Calculated properties

Calculations on Li2La2Ge3 (Cmcm) with r2SCAN meta-GGA (remark: metallic, and in good metals electrons carry most of the heat) yield a B/G ratio of 1.36, a P-wave velocity V_P of 4.72 km/s, a transverse wave speed c_T of 2.87 km/s, an average sound velocity of 3.17 km/s, a Debye temperature T_D of 338 K and an amorphous limit of the lattice thermal conductivity of 0.75 W m-1 K-1.

Calculations on C14H28CoNa2O20 (P-1) with r2SCAN+U+rVV10 yield a Co 3d electron count per atom (filled states) of 7.2, a VBM-referenced center of mass of the occupied Co 3d partial DOS of -2.06 eV, a H 1s electron count per atom (filled states) of 0.4, a VBM-referenced center of mass of the occupied H 1s partial DOS of -7.03 eV, a C 2p electron count per atom (filled states) of 2.5 and a VBM-referenced center of mass of the occupied C 2p partial DOS of -5.17 eV.

With r2SCAN + SOC, we obtain for Rb2NaTiF6 (Immm) a spin magnetization μ₀M of 0.08 T.

Calculations on La3Ni4 (Immm) with r2SCAN meta-GGA (remark: metallic, and in good metals electrons carry most of the heat) yield a B/G ratio of 4.38, a P-wave velocity V_P of 3.32 km/s, a transverse wave speed c_T of 1.39 km/s, an average sound velocity of 1.57 km/s, a Debye temperature T_D of 169 K and an amorphous limit of the lattice thermal conductivity of 0.44 W m-1 K-1.

Calculations on Au3P (Pmmn) with HSE06 hybrid DFT yield a theoretical E_g of 0.00 eV.

With r2SCAN meta-GGA, we obtain for Mn2Te3 (P63/mcm) a R(450 nm) of 39 %, a R(550 nm) of 40 %, a R(633 nm) of 45 % and a R(650 nm) of 47 %.

Calculations on GdAcV2O8 (I-4m2) with HSE06 hybrid DFT yield a theoretical direct band gap of 4.57 eV and a theoretical electronic band gap E_g with SOC included of 4.41 eV.

Calculations on Fe2CoZnC (C2/m) with r2SCAN meta-GGA yield a net magnetic moment μ of 0.00 μ_B/atom.

With r2SCAN+U, we obtain for AgCo(SeO4)2 (C2/m) a hole effective mass along the c axis of 2.1 m0, a hole mass along the b-axis of 5.0 m0 and a m_h* normal to the bc plane of 24 m0.

Calculations on NaPmS2 (R-3m) with HSE06 hybrid DFT (remark: 4f levels left out) yield a theoretical E_g of 3.10 eV.

With r2SCAN meta-GGA, we obtain for Ca2NiAl4Si2 (I4/mmm) a Ni 3d electron count per atom (filled states) of 8.9, an occupied Ni 3d band center relative to the Fermi level of -2.93 eV, an Al 3p electron count per atom (filled states) of 2.2, an occupied Al 3p band center relative to the Fermi level of -4.30 eV, a Si 3p electron count per atom (filled states) of 3.6 and an occupied Si 3p band center relative to the Fermi level of -2.97 eV.

With r2SCAN meta-GGA, we obtain for Ti5MnPt6 (Immm) a volume per atom of 15.2 Å^3/atom.

With r2SCAN+rVV10, we obtain for Ca2Sn2Bi (P4/mbm) a DOS at the Fermi level of 0.23 per eV per atom.

With r2SCAN+rVV10, we obtain for Ba5Bi3Cl (I4/mcm) a volume per atom of 42.4 Å^3/atom.

Calculations on LaAu2ZnSi (I-4m2) with r2SCAN meta-GGA yield a Zn 3d electron count per atom (filled states) of 10, an occupied Zn 3d band center relative to the Fermi level of -7.71 eV, a Si 3p electron count per atom (filled states) of 3.2 and an occupied Si 3p band center relative to the Fermi level of -3.49 eV.

Calculations on Tl2PbGe2S6 (C2/c) with r2SCAN+rVV10 yield a Tl-site V_zz of -5.78 ×10²¹ V/m², an EFG asymmetry parameter η at the Tl site of 0.74, a Pb-site V_zz of 13.3 ×10²¹ V/m², an EFG asymmetry parameter η at the Pb site of 0.02, a Ge-site V_zz of 6.20 ×10²¹ V/m² and an EFG asymmetry parameter η at the Ge site of 0.81.

Calculations on CeMoO4Br (Pc) with r2SCAN+U yield a net magnetic moment μ of 0.14 μ_B/atom.

With r2SCAN meta-GGA, we obtain for Sc3Hf2Al3 (Immm) a volume per atom of 20.2 Å^3/atom.

With r2SCAN+rVV10 shifted to the HSE06 gap, we obtain for C22H24Er2O16 (P-1) a long-wavelength refractive index of 1.71, a clamped-ion dielectric permittivity ε(∞) of 2.93, an index of refraction at 589 nm of 1.75, a Δn(λ → ∞) of 0.224, a birefringence at 589 nm of 0.257 and an Abbe's number of 26.

With r2SCAN meta-GGA, we obtain for Y5AgAu4 (P4/mmm) an Y–Au nearest-neighbor distance of 3.07 angstrom and an Y–Ag nearest-neighbor distance of 3.15 angstrom.

With r2SCAN meta-GGA, we obtain for Sr6Cu3N5 (P42mc) an elastic constant C11 of 130 GPa, an elastic constant C12 of 34.5 GPa, an elastic constant C13 of 44.9 GPa, an elastic constant C33 of 98.6 GPa, an elastic constant C44 of 27.9 GPa and an elastic constant C66 of 22.0 GPa.

Calculations on MoRhIr2 (Amm2) with r2SCAN meta-GGA yield an average QTAIM charge of Mo of 1.16 e, an average QTAIM charge of Rh of -0.22 e and an average QTAIM charge of Ir of -0.47 e.

Calculations on IrPS (Pca21) with r2SCAN shifted to the HSE06 gap yield a long-wavelength refractive index of 3.43, a clamped-ion dielectric permittivity ε(∞) of 11.8, an index of refraction at 589 nm of 3.72, a Δn(λ → ∞) of 0.015, a birefringence at 589 nm of 0.027 and an Abbe's number of 11.

Calculations on MnSO3 (P21/c) with r2SCAN+U yield an n-type DOS effective mass of 8.2 m0, an electron effective density of states (Nc) at 300 K of 5.9e+20 cm⁻³, a ΔE to next CB (same spin) of 0.00 eV, a valence-band hole effective mass of 21 m0, a hole DOS effective mass of 9.1 m0 and a valence band effective density of states N_v at 300 K of 6.9e+20 cm⁻³.